First-principles data

Y3Sc2 in R-3m, (11-20) surface, 3.4 Å film by HSE06 -> calculated E_gap 0.0 eV
Cs₂F₅MoO, (100) slab, ~10 Å thick ({110} of the parent cubic lattice), outermost F replaced by Cl by HSE12 -> conduction band minimum below the vacuum level 3.5 eV
PtAuBi2 in R-3m, neutral Au vacancy, 28-atom cell, from the pure elements by MS1 (remark: doubtful: it includes the strain energy of another functional's geometry) -> energy of formation -0.1 eV
RbZnP (rubidium zinc phosphide) in #187, (112̄0) facet, 8.1-Å-thick slab by r2SCAN+D3(BJ) -> specific surface energy 0.6 J/m²
RbCdInCl₆ (rubidium cadmium indium chloride) in #149, (112̄0) facet, 13.3-Å-thick slab by N12 -> conduction band minimum below the vacuum level 4.0 eV
Ba-Sr-Au compound Ba₂SrAu in #123 by r2SCAN+SOC -> density of states within about 0.4 eV of the Fermi energy 0.991 states/eV per atom
Bi2C3N6 in R-3c by r²SCAN -> V/N 18 A^3/atom
Ti-Rh-Pt-Au compound TiRhPtAu in #119, Ga-on-Au substitution, 1/8 substitution by r²SCAN -> cell length a 4.002 Å, c-axis length 7.574 Å, average bond length at the dopant site (12 nearest neighbors) 2.738 Å, relative change in volume per atom -0.630 %
AgCd₂TlS₄ (silver cadmium thallium sulfide) in #121, Te-on-S substitution, 1/16 substitution by HSE06 (remark: doubtful: it includes the strain energy of another functional's geometry) -> substitutional energy 0.4 eV
RbTl₂InBr₄ (rubidium thallium indium bromide) in #10, Hg-on-Tl substitution (site 1 of 2), 1/8 substitution by PBEsol -> substitutional energy 1.4 eV
CdSnWO₆ (cadmium tin tungsten oxide) in #102 by PET-OMAD-S (machine-learned potential) -> V/N 12 A^3/atom
ScMoC₂ (scandium molybdenum carbide), (112̄0) slab, thickness ≈ 8 Å, indices referred to the ordered cell by TM -> density of states within about 0.2 eV of the Fermi energy 0.573 states/eV per atom
Ta-W compound Ta₄W, (100) slab, approx. thickness: 7 Å, orientation: {210} (parent cubic basis) by rMS-RPBEl -> density of states within about 0.2 eV of the Fermi energy 0.941 states/eV per atom
BaCuFSe in #129, (100) facet, 6.2-Å-thick slab by SevenNet-l3i5+D3(BJ) (machine-learned potential) -> specific surface energy 0.6 J/m²
V2MoCr in Fm-3m by MS0 -> density of states within about 0.2 eV of the Fermi energy 0.779 states/eV per atom, mean Fermi velocity ⟨v_F⟩ 5.420 10⁵ m/s
VTeI in P21/m, sheet, 2 layers by MVS -> conduction band minimum below the vacuum level 4.8 eV
V₂GaC (vanadium gallium carbide) in #194 by PBEsol -> density of states within about 0.2 eV of the Fermi energy 0.564 states/eV per atom
Nb-Co-Cu compound Nb₂Co₃Cu in #166, neutral Co vacancy, 24-atom supercell, elemental reference states by r²SCAN (remark: doubtful: the cells may be in different spin or electronic states, so their differences needn't come from the stated change) -> energy of formation 0.2 eV
CrPdP (chromium palladium phosphide) in #189, (101̄0) facet, 5.5-Å-thick slab by HSE06 (remark: doubtful: it includes the strain energy of another functional's geometry) -> specific surface energy 1.3 J/m²
Mg-Fe-Ir compound MgFeIr₂ in #123, Co-on-Fe substitution, 1/8 substitution by PBEsol (remark: doubtful) -> cell length a 2.735 Å, c-axis length 7.355 Å, average bond length at the dopant site (12 nearest neighbors) 2.594 Å, relative change in volume per atom -0.232 %
Ti-Ru-Ni-Al compound Ti₂Ru₃Ni₂Al₃ in #12 by MACE-MPA-0 (machine-learned potential) -> polycrystalline shear modulus in the Voigt-Reuss-Hill approximation 82.82 GPa, isotropic Young's modulus in the Voigt–Reuss–Hill (VRH) scheme 216.9 GPa, ν_VRH 0.309, polycrystalline longitudinal elastic wave velocity v_l 6.390 km s⁻¹, polycrystalline transverse sound velocity 3.358 km s⁻¹, θ_D from the mean sound velocity 469.5 K
Li₂Ga₂₂Ge₃ (lithium gallium germanide) in #1, pair in the far arrangement by LDA -> density of states within about 0.4 eV of the Fermi energy 0.369 states/eV per atom
HfCo₄Ge₆ (hafnium cobalt germanide) in #121, (100) facet, 9.2-Å-thick slab by r²SCAN -> specific surface energy 1.7 J/m²
Pb₃SeSnTe₃ in #25 by r²SCAN -> cell length a 4.513 Å, cell parameter along the b axis 6.432 Å, c-axis length 9.213 Å
Fe-Co-Ni compound FeCo₄Ni₈ in #12, (100) facet, 11.6-Å-thick slab by r²SCAN -> specific surface energy 2.7 J/m²
MgIn8 in I4/mmm, (001) surface, 7.3 Å film by HSE06 (remark: doubtful) -> calculated lowest direct bandgap 0.464 eV
tetradymite-type Sb₂SeTe₂ in #166 by rVV10 -> calculated ε(lowest unoccupied) − ε(highest occupied) 0.142 eV
Mg-Ce-Pt-Ni compound Mg₄Ce₂PtNi in #6 by PBEsol+SOC (remark: doubtful: the average over energy may be far from the value at the Fermi level itself, and can even change the other way) -> density of states within about 0.4 eV of the Fermi energy 2.302 states/eV per atom
Hf₂Se₃Te₃V in #8, free-standing 2D crystal, 1-layer slab by r2SCAN+D3(BJ) -> density of states within about 0.2 eV of the Fermi energy 0.284 states/eV per atom, degree of spin polarisation around E_F 54.40 %, largest local magnetic moment (spin contribution) 1.704 Bohr magnetons
La₄Sn₂O (lanthanum tin oxide) in #139, (100) facet, 7.2-Å-thick slab by r2SCAN+D3(BJ)-ATM -> density of states within about 0.2 eV of the Fermi energy 1.142 states/eV per atom
BaMnRhP₂ (barium manganese rhodium phosphide) in #119, Re-on-Mn substitution, 1/5 substitution by OFR2 (remark: doubtful: it includes the strain energy of another functional's geometry) -> substitutional energy 0.3 eV
PtS (platinum monosulfide) in #84, Cu-on-Pt substitution (site 2 of 3), 1/16 substitution by PBEsol -> substitutional energy 0.7 eV